Calculated properties

r2SCAN+rVV10 gives C16H8S4Se4 in #2 a C 2p orbital occupancy per atom of 3.1, a normalized first moment of the occupied C 2p projected density of states about the VBM of -5.56 eV, a H 1s orbital occupancy per atom of 0.7, a normalized first moment of the occupied H 1s projected density of states about the VBM of -6.60 eV, a Se 4p orbital occupancy per atom of 3.9 and a normalized first moment of the occupied Se 4p projected density of states about the VBM of -3.04 eV. r2SCAN gives Pd9Zn2Sb in #123 a Pd 4d orbital occupancy per atom of 9.4, an occupied Pd 4d band centre relative to E_F of -2.64 eV, a Zn 3d orbital occupancy per atom of 10, an occupied Zn 3d band centre relative to E_F of -6.90 eV, a Sb 5s orbital occupancy per atom of 1.6 and an occupied Sb 5s band centre relative to E_F of -9.66 eV. r2SCAN+U predicts that Ga4Cr2O9 in #165 has an O 2p orbital occupancy per atom of 5.0 and a normalized first moment of the occupied O 2p projected density of states about the VBM of -3.30 eV. r2SCAN+rVV10 predicts that NpIBr3 in #51 has a Np 6d orbital occupancy per atom of 2.2, a Np 5f orbital occupancy per atom of 3.9, a normalized first moment of the occupied Np 5f projected density of states about the VBM of -1.08 eV, an I 5p orbital occupancy per atom of 5.1, a normalized first moment of the occupied I 5p projected density of states about the VBM of -1.04 eV and a Br 4p orbital occupancy per atom of 5.2. r2SCAN predicts that Y2MnIr4Si3 in #115 has a Si 3p orbital occupancy per atom of 2.9 and an occupied Si 3p band centre relative to E_F of -4.32 eV. r2SCAN predicts that FePdCu in C2/m has a Fe 3d orbital occupancy per atom of 6.6, an occupied Fe 3d band centre relative to E_F of -3.34 eV, a Pd 4d orbital occupancy per atom of 9.4, an occupied Pd 4d band centre relative to E_F of -3.40 eV, a Cu 3d orbital occupancy per atom of 9.7 and an occupied Cu 3d band centre relative to E_F of -3.02 eV. r2SCAN+rVV10 predicts that C6H4CdN4S2 in #11 has a H 1s orbital occupancy per atom of 0.6, a normalized first moment of the occupied H 1s projected density of states about the VBM of -6.25 eV, a S 3p orbital occupancy per atom of 4.3 and a normalized first moment of the occupied S 3p projected density of states about the VBM of -2.13 eV. r2SCAN predicts that MgPdGa in #187 has a Pd 4d orbital occupancy per atom of 9.4, an occupied Pd 4d band centre relative to E_F of -3.54 eV, a Ga 4s orbital occupancy per atom of 1.4, an occupied Ga 4s band centre relative to E_F of -6.60 eV, a Ga 4p orbital occupancy per atom of 2.7 and an occupied Ga 4p band centre relative to E_F of -3.35 eV.